Simulation summary

B8 Cr2 Sc1 Y1 in P2/m
functional: r2SCAN
plasma frequency ω<sub>p</sub>: 0.76 eV
rms electron group velocity at E<sub>F</sub>: 2.35 ×10⁵ m/s
resistivity–mean free path product (ρλ): 209 ×10⁻¹⁶ Ω m²
smallest principal plasma frequency: 0.64 eV
largest intraband plasma frequency: 0.81 eV
ρ<sub>0λ</sub> along the best axis: 179 ×10⁻¹⁶ Ω m²

As4 Cr5 in I4/m
functional: r2SCAN
bulk modulus B<sub>0</sub>: 61 GPa